HSE06 hybrid DFT gives a Si dangling bond (backed by three Si) near the interface of Al2O3 on Si(001) (0.5 Å into the Si from interface 2, the lower (001) face of Si against Al2O3, total charge 0, reaction: Si-H + H′2 → Si-H′ + HH′) (remark: one path at one site in one model; this method missed its lab check) an energy of the initial state relative to the neutral passivated site alone and H2 in the gas of 0.16 eV, an energy of the transition state relative to the neutral passivated site alone and H2 in the gas of 2.75 eV and an energy of the final state relative to the neutral passivated site alone and H2 in the gas of 0.25 eV.